First-principles data

low-density non-crystalline InGaZnO4 (mass density 5.53 g/cm³), O atom (bonded to 1 In, 1 Ga and 1 Zn at 1.81 to 2.15 Å), pristine, quenched model 7
functional: r2SCAN with semicore states
remark: such values missed their lab check; a learned potential made the glass; the sign means little, as η is near 1
quadrupole coupling C_Q of ¹⁷O: -4.53 MHz

a-InGaZnO (In:Ga:Zn = 4:2:3), O atom (bonded to 2 In and 2 Zn at 2.03 to 2.26 Å), pristine, quenched model 4
functional: LAK on r2SCAN geometries
remark: such values missed their lab check; a learned potential made the glass
quadrupole coupling C_Q of ¹⁷O: 2.23 MHz

a-InGaZnO (In:Ga:Zn = 2:1:1), O atom (bonded to 3 In and 1 Ga; 2.73 Å from the defect) at interstitial H (charge +1; as a hydroxyl; nearest metals Ga at 2.3 Å, In at 2.4 Å, Ga at 2.5 Å, Ga at 2.8 Å and In at 3.0 Å)
functional: LAK on r2SCAN geometries
remark: such values missed their lab check; a learned potential made the glass
quadrupole coupling C_Q of ¹⁷O: -1.59 MHz

a-InGaZnO (In:Ga:Zn = 3:1:2), O atom (bonded to 1 In, 1 Ga and 2 Zn at 1.88 to 2.35 Å), pristine, quenched model 7
functional: HSE06 on r2SCAN geometries
remark: such values missed their lab check; a learned potential made the glass
quadrupole coupling C_Q of ¹⁷O: 3.28 MHz

a-InGaZnO (In:Ga:Zn = 1:3:6), O atom (bonded to 1 In, 1 Ga and 2 Zn at 1.90 to 2.19 Å), pristine, quenched model 1
functional: r2SCAN with semicore states
remark: such values missed their lab check; a learned potential made the glass
quadrupole coupling C_Q of ¹⁷O: 1.58 MHz

amorphous In-Ga oxide (In:Ga = 3:1), O atom (bonded to 3 In and 1 Ga at 1.91 to 2.58 Å), defect-free, quenched sample 2
functional: LAK on r2SCAN geometries
remark: such values missed their lab check; a learned potential made the glass
quadrupole coupling C_Q of ¹⁷O: -2.25 MHz

amorphous indium zinc oxide with an atomic In:Zn ratio of 5:1, O atom (bonded to 3 In and 1 Zn; 2.64 Å from the defect) at an O vacancy holding one H (charge +1; as H on metal; the missing O was bonded to 4 In and 1 Zn; nearest metals Zn at 1.9 Å, In at 2.4 Å, In at 2.6 Å, In at 2.8 Å and In at 2.8 Å)
functional: r2SCAN
remark: such values missed their lab check; a learned potential made the glass
quadrupole coupling C_Q of ¹⁷O: -1.84 MHz
field-gradient asymmetry η: 0.70

amorphous In-Ga-Zn oxide (In:Ga:Zn = 4:1:1), O atom (bonded to 2 In and 2 Zn; 2.59 Å from the defect) at interstitial H (charge -1; as H on metal; nearest metals In at 1.8 Å, Zn at 2.1 Å, In at 2.6 Å, Zn at 2.8 Å and In at 3.0 Å)
functional: HSE06 on r2SCAN geometries
remark: such values missed their lab check; a learned potential made the glass; usually not the lowest form at this charge
quadrupole coupling C_Q of ¹⁷O: -1.62 MHz

amorphous In-Ga-Zn oxide (In:Ga:Zn = 10:1:1), O atom (bonded to 3 In and 1 Zn; 3.10 Å from the defect) at an O vacancy holding one H (charge -1; as H on metal; the missing O was bonded to 3 In; nearest metals Ga at 1.6 Å, In at 2.1 Å, In at 2.1 Å, In at 2.2 Å and In at 3.9 Å)
functional: HSE06 on r2SCAN geometries
remark: such values missed their lab check; a learned potential made the glass; it may ionize in a larger cell; metals trap two of the electrons, and in HSE06 such forms are almost never as stable as charge +1
quadrupole coupling C_Q of ¹⁷O: 2.52 MHz

a-InGaZnO (In:Ga:Zn = 5:1:6), O atom (bonded to 1 In and 2 Zn; to 2 In and 2 Zn without the defect; 3.49 Å from the defect) at an O vacancy holding one H (charge -1; as H on metal; the missing O was bonded to 1 In, 1 Ga and 1 Zn; nearest metals In at 1.7 Å, In at 2.0 Å, In at 2.3 Å, Zn at 2.3 Å and Zn at 3.7 Å)
functional: r2SCAN
remark: such values missed their lab check; a learned potential made the glass; the structure isn't a minimum in HSE06; metals trap two of the electrons, and in HSE06 such forms are almost never as stable as charge +1
quadrupole coupling C_Q of ¹⁷O: 2.78 MHz
field-gradient asymmetry η: 0.40

amorphous In-Zn oxide (In:Zn = 2:1), O atom (bonded to 4 In at 2.10 to 2.27 Å), defect-free, quenched sample 1
functional: r2SCAN
remark: such values missed their lab check; a learned potential made the glass
quadrupole coupling C_Q of ¹⁷O: -1.83 MHz
field-gradient asymmetry η: 0.57

amorphous indium gallium oxide with an atomic In:Ga ratio of 1:1, O atom (bonded to 2 In and 1 Ga; 2.92 Å from the defect) at interstitial H (charge -1; as H on metal; nearest metals In at 1.8 Å, Ga at 2.3 Å, Ga at 2.9 Å, In at 3.0 Å and Ga at 3.2 Å)
functional: r2SCAN
remark: such values missed their lab check; a learned potential made the glass; usually not the lowest form at this charge
quadrupole coupling C_Q of ¹⁷O: 4.87 MHz
field-gradient asymmetry η: 0.89

a-InGaZnO (In:Ga:Zn = 1:1:2), O atom (neighbours Zn at 1.83 Å (which has 3 O), Ga at 1.85 Å (4 O), Zn at 1.95 Å (5 O); 3.45 Å from the defect) at an O vacancy holding one H (charge -1; as H on metal; the missing O was bonded to 1 Ga and 2 Zn; nearest metals Ga at 1.8 Å, Zn at 2.0 Å, Zn at 2.6 Å, Zn at 3.2 Å and Zn at 3.7 Å)
functional: HSE06 on r2SCAN geometries
remark: such values missed their lab check; a learned potential made the glass; it may ionize in a larger cell; metals trap two of the electrons, and in HSE06 such forms are almost never as stable as charge +1; includes a lasting rearrangement of the glass
quadrupole coupling C_Q of ¹⁷O: 4.70 MHz
field-gradient asymmetry η: 0.49

a-InGaZnO (In:Ga:Zn = 3:2:1), O atom (bonded to 1 In and 2 Ga; 2.70 Å from the defect) at an O vacancy (charge 0; the missing O was bonded to 2 In and 2 Ga; nearest metals In at 1.9 Å, Ga at 2.2 Å, In at 2.3 Å, Ga at 2.4 Å and In at 2.9 Å)
functional: r2SCAN
remark: such values missed their lab check; a learned potential made the glass; the sign means little, as η is near 1
quadrupole coupling C_Q of ¹⁷O: 4.83 MHz
field-gradient asymmetry η: 0.99

a-InGaZnO (In:Ga:Zn = 2:1:2), O atom (bonded to 2 In and 2 Zn at 2.02 to 2.14 Å), pristine, quenched model 3
functional: r2SCAN
remark: such values missed their lab check; a learned potential made the glass
quadrupole coupling C_Q of ¹⁷O: -1.48 MHz
field-gradient asymmetry η: 0.64

amorphous In-Ga-Zn oxide (In:Ga:Zn = 2:2:1), O atom (bonded to 2 Ga and 1 Zn; 3.83 Å from the defect) at interstitial H (charge +1; as a hydroxyl; nearest metals Ga at 2.5 Å, Zn at 2.6 Å, In at 2.8 Å, In at 2.8 Å and In at 3.0 Å)
functional: r2SCAN
remark: such values missed their lab check; a learned potential made the glass
quadrupole coupling C_Q of ¹⁷O: 4.03 MHz
field-gradient asymmetry η: 0.73